Computed values

Compound	Space group	Functional	Result
silver tantalate (AgTaO3)	Pnma, orthorhombic	DFT-r2SCAN	nearest-neighbour Ta–O distance 1.99 Å; nearest-neighbour Ag–O distance 2.45 Å
Ca2Pd9As3	C2/c, monoclinic	DFT-r2SCAN	nearest-neighbour Pd–As distance 2.45 Å; nearest-neighbour Ca–Pd distance 2.89 Å
CoNb3(PO4)6	P1, triclinic	r²SCAN+U	nearest-neighbour P–O distance 1.48 Å; nearest-neighbour Co–O distance 1.92 Å; nearest-neighbour Nb–O distance 1.94 Å
CsLi2Sb	Pmmn, orthorhombic	r²SCAN+rVV10	smallest lithium–lithium separation d_min 2.79 Å; nearest-neighbour Li–Sb distance 2.80 Å; nearest-neighbour Cs–Li distance 3.63 Å
BaGeTeO6	P-31c	DFT-r2SCAN	nearest-neighbour Ge–O distance 1.91 Å; nearest-neighbour Te–O distance 1.93 Å; nearest-neighbour Ba–O distance 2.70 Å
Sc3MoB7	Cmcm, orthorhombic	DFT-r2SCAN	smallest boron–boron separation d_min 1.72 Å; nearest-neighbour Mo–B distance 2.27 Å; nearest-neighbour Sc–B distance 2.49 Å
KGdAuSe3	Cmcm, orthorhombic	r²SCAN+rVV10	nearest-neighbour Au–Se distance 2.56 Å; nearest-neighbour Gd–Se distance 2.90 Å; nearest-neighbour K–Se distance 3.30 Å
Au3In2	P-3m1	DFT-r2SCAN	nearest-neighbour Au–In distance 2.77 Å; smallest gold–gold separation d_min 2.89 Å
B1 rubidium hydride	-	r²SCAN+rVV10	nearest-neighbour Rb–H distance 2.97 Å
K4HgNp3O12	Im-3m	r²SCAN+U	nearest-neighbour Np–O distance 1.93 Å; nearest-neighbour Hg–O distance 2.35 Å; nearest-neighbour K–O distance 3.02 Å
K3Be2PaO6	P-3m1, trigonal	DFT-r2SCAN	nearest-neighbour Be–O distance 1.54 Å; nearest-neighbour Pa–O distance 2.19 Å; nearest-neighbour K–O distance 2.75 Å
MnCl3F4	P-1, triclinic	r²SCAN+rVV10	nearest-neighbour Mn–F distance 1.73 Å; smallest chlorine–chlorine separation d_min 1.98 Å